1. clean (100)-oriented TiN surface, surface Ti atom (bonded to 5 N, and to C of the adsorbate; 0.1 Å below the adsorbate-free surface's top heavy atom) beside intact adsorbed GaEt3, at a coverage of 0.86/nm²: PBEsol ΔSCF on r²SCAN+rVV10 geometries (remark: its lab check passed, but had no case like this) Ti 2p3/2 BE shift from the substrate signal 0.06 eV